Simulation summary

At the HISS level, a (110)-oriented surface of Al1 Nb3 Ru4 (P4/mmm) (slab thickness = 4.3 Å) shows a work function of 4.6 eV.
At the DFT (r2SCAN) level, a (100)-oriented surface of Ge2 Hf1 Ni1 (Pmn2_1) (slab thickness = 3.9 Å) shows a work function of 5.0 eV.
According to MS-B86bl, a (010)-oriented surface of Co1 Mo3 Ni2 Si3 (Imm2) (slab thickness = 6.1 Å) has a work function of 4.6 eV.
At the TASK level, a (100)-oriented surface of Nb1 Ta2 (I4/mmm) (slab thickness = 11.5 Å) shows a work function of 3.0 eV.
According to hybrid DFT (HSE06), the (11-20) surface of LaYS2 (R-3m) (7.9 Å film) has a work function of 2.3 eV.
At the DFT (PBEsol) level, the (010) surface of MgY3Pd2CuAl2 (Amm2) (18.5 Å film) shows a work function of 3.1 eV.
According to hybrid DFT (HSE06), a (110)-oriented surface of Ir1 Ti1 V2 (Ama2) (slab thickness = 9.8 Å) has a work function of 4.1 eV.
According to r2SCAN+SOC, the (010) surface of Hf3PTe3 (P21/m) (5.7 Å film) has a work function of 4.4 eV.
According to HSE12s+SOC, the (110) surface of Sc3RhAu2 (P4/mmm) (9.3 Å film) has a work function of 3.7 eV.
According to DFT-LDA, a (10-10)-oriented film of Al1 F6 K2 (approximately 10 Å thick, indexed in the ordered unit cell, with Rb on the outermost K sites) has a work function of 7.5 eV.
At the r2SCAN+SOC level, a 2D sheet of Br1 Cl1 Th1 (P2_1/m) (layer number N = 1) shows a work function of 4.7 eV.
At the DFT (r2SCAN) level, the (010) surface of Sc2TiRu3Si3 (Amm2) (17.4 Å film) shows a work function of 3.8 eV.
At the DFT (PBEsol) level, a (110)-oriented surface of Ag1 Ta8 (I4/mmm) (slab thickness = 13.6 Å) shows a work function of 4.9 eV.
According to DFT (r2SCAN), the (100) surface of SrPt2SnAs (P21/m) (9.1 Å film) has a work function of 4.0 eV.
According to DFT (r2SCAN), a (0001)-oriented surface of Al2 Ga2 Rh3 (R-3m) (slab thickness = 6.7 Å) has a work function of 4.6 eV.
According to r2SCAN+SOC, the (110) surface of IrRhZnGa (F-43m) (4.2 Å film) has a work function of 4.9 eV.
At the WC level, a (010)-oriented surface of Ca5 La1 N4 (C2/m) (slab thickness = 3.6 Å) shows a work function of 0.7 eV.
According to DFT (PBEsol), a (010)-oriented surface of Cu1 V3 (Cmmm) (slab thickness = 5.8 Å) has a work function of 4.5 eV.
At the hybrid DFT (HSE06) level, a (110)-oriented surface of Ag1 La1 Mg1 Y1 (P4mm) (slab thickness = 10.6 Å) shows a work function of 3.3 eV.
At the BLYP level, a (10-10)-oriented surface of Ta4 W5 (P-3m1) (slab thickness = 15.7 Å) shows a work function of 3.3 eV.
According to DFT (r2SCAN), the (110) surface of RhCo4Ga5 (P4/mmm) (4.1 Å film) (remark: doubtful) has a work function of 4.7 eV.
At the DFT (PBEsol) level, a (100)-oriented surface of samarium oxybromide (P4/nmm) (slab thickness = 7.8 Å) shows a work function of 5.1 eV.
According to DFT (PBEsol), a (11-20)-oriented surface of Hf2CSe MAX phase (slab thickness = 8.5 Å) has a work function of 3.8 eV.
According to DFT-LDA, a (110)-oriented surface of Cr1 Mn1 Ti1 V1 (F-43m) (slab thickness = 8.2 Å) has a work function of 4.8 eV.